- O vacancy near the a-HfO2/monolayer-WSe2 interface, distance to interface 2 = 5.0 Å, in a-HfO2, Hf coordination number 3: TASK (remark: one site in one model; one charge is only metastable; the same calculation in HSE06 missed its lab check) ε(+1/0) − E_VBM (monolayer WSe2) 1.86 eV
- CH3NCCH2* on Al-terminated RuAl(100): rev-vdW-DF2 ΔE_ZPE,ads 0.06 eV, Bader net charge Q_ads -1.64 e, ΔΦ upon adsorption (1 adsorbate per 1.07 nm²) 0.10 eV, highest adsorbate normal-mode frequency (harmonic approximation) 3035 cm^-1
- amorphous Si2N2O with 1.7 NH2, 3.4 OH and 3.4 NH per nm², reaction N-H* + GeCl4 → N-GeCl3* + HCl, 1.18 nm² cell: rev-vdW-DF2//r²SCAN+rVV10 (remark: not checked against measurements; its edge-sharing tetrahedra may be unusually reactive; one patch of a glass that a learned potential made; the slab has a lower form) ΔE, separated reactants → adsorbed products -0.28 eV, reaction energy from the separated reactants to the separated products 0.11 eV, energy of desorption of the volatile product 0.39 eV
- amorphous InGaZnO4 with 6.9 OH per nm², C atom (in C10H14InO4; bonded to H and 2 C; one of 2 alike) of the adsorbed product of the step O-H* + In(acac)3 → O-In(acac)2* + Hacac, coverage 0.86 per nm²: r²SCAN ΔSCF on r²SCAN+rVV10 geometries (remark: its lab check passed, but had no case like this; one small patch, and a learned potential made the glass; the surface is metastable, as it has a lower form; the product may have lower forms) C 1s XPS peak position on a binding-energy scale zeroed at the adsorbate-free surface's vacuum level and calibrated with one measured line 288.83 eV
- SiC (silicon carbide) [P63mc], tellurium substituting for silicon at a (0001) quadruple Shockley-type stacking fault, (4,4) in Zhdanov notation,, 4H polytype, Zhdanov notation read towards the Si face, charge state 0: HSE06 on r²SCAN geometries (remark: not checked against measurements) segregation energy at the site closest to the fault plane (negative = bound) -0.123 eV, ΔE_seg (most favorable site near the fault, negative = segregation favored) -0.280 eV
- sandwich of non-crystalline HfO2 between TiN(001) slabs (oxygen content raised by 5.2 atoms per nm²), Hf atom (bonded to 7 O at 2.02 to 2.32 Å; 3.1 Å from the defect's centre; 3.1 Å into the amorphous HfO2 from the electrode's outer plane) at Al on N's site (0.7 Å outside the electrode's outer plane) in a stack: PBEsol ΔSCF on r²SCAN geometries (remark: atoms' shifts narrowly missed their lab check; one small model of the interface; the stack has a lower, rebuilt form; includes a wider rearrangement of the stack; atoms move off their sites; the shift's zero is unsure by a few tenths of an eV; the frozen core made Hf's shifts 21% too large in test molecules) Hf 4f BE shift (reference: mean peak position in defect-free amorphous HfO2, 3–5.5 Å from the metal) 0.15 eV, initial-state binding-energy shift ΔE_init of Hf 4f w.r.t. the site average in pristine a-HfO2 at a distance of 3 to 5.5 Å from the metal 0.32 eV, Hf 4f core-level shift due to final-state effects, taking as reference the mean line 3 to 5.5 Å from the metal in the defect-free amorphous HfO2 layer -0.17 eV
- Sc-substituted m-phase Hf0.5Zr0.5O2 (P21/c) with a Sc cation fraction of 6.25% and a compensating O-vacancy fraction of 1.56%, Hf15Zr15Sc2O63 SQS supercell, one configuration, matched to the polar phase's (111) plane at -1% biaxial strain, own lowest-energy orientation: PBEsol (remark: not checked against measurements; the monoclinic phase is strongly distorted) min(apc, bpc, cpc) 5.055 angstrom, intermediate pseudocubic lattice parameter 5.157 angstrom, longest pseudocubic axis 5.348 angstrom
- wurtzite Al0.67Sc0.33N with La on 8.33% of the cation sites, (0001) film at +3% biaxial strain, one quasi-random Al28Sc16La4N48 cell: r²SCAN+rVV10 (remark: not checked against measurements) cell parameter a 3.429 angstrom, c-axis lattice constant 4.906 angstrom
- Mo3Al [Pm-3n], off-center F on Al's site: RPBE + defect scattering theory (remark: not checked against measurements) dilute-limit defect resistivity per at.% 22.0 μΩ cm per at.%
- second transition state in the aqueous oxidation of the Si-Si bond of SiH(OSiH3)(SiH3)-SiH3 (a cluster model of silicon's native oxide) by peracetic acid, 3 further explicit waters, etchant at 1 mol/L, multistep oxidation; at this point: Si-O forms, Si-Si breaks and O-O breaks: ωB97M-V/SMD//B3LYP-D4 Wiberg bond order between the central Si and the leaving Si 0.78, IAO charge on the central Si atom 0.84 e, IAO partial charge of the leaving silicon atom 0.35 e
- HCN adsorbed on Si-terminated TaSi2(10-12): detailed balance with unit sticking on rev-vdW-DF2 (remark: this method missed its lab check on binding energies) log10 k_des (s⁻¹) at 200 °C -4.0, log10 k_des (s⁻¹) at 300 °C -0.3, log10 k_des (s⁻¹) at 400 °C 2.3
- gas-phase reaction Al(NH2)2⁻ → Al(NH2) + NH2⁻: ωB97M-V//ωB97X-D3(BJ) (remark: not checked against measurements) ΔE of dissociation at 0 K 2.91 eV
- W (110), bare, reaction [C2H5O]* + HfI4 → I* + [C2H5O]HfI3 at a full inhibitor layer of ethanol (bound by EtOH → C2H5O* + ½ H2; 6.7 per nm²), simulation cell cross-section 1.48 nm²: rev-vdW-DF2//r²SCAN+rVV10 (remark: not checked against measurements; the separated products may be too high) reaction energy from the separated reactants to the separated products -1.08 eV
- β-Si3N4(0001) surface terminated with 6.0 NH2 and 6.0 NH per nm², band of the N-H stretch of hydrogen-bonded NH bonded to two Si (one mode per cell) at the reacting site after the step N-H* + SiH3(NiPr2) → N-SiH3* + HNiPr2, supercell cross-section 1.5 nm²: rev-vdW-DF2 (remark: the product may have lower forms) avg. bond length (stretching bonds) 1.030 angstrom
- SrPdSi [P213], DFT-r2SCAN optimised crystal structure: PBEsol mean Fermi velocity vF 5.16 ×10⁵ m/s
- diamond cubic Si [Fd-3m], interstitial W, neutral: HSE06 (remark: from a small supercell, whose images affect the defect strongly) W self-force constant (same in all directions) 17.6 eV/Å²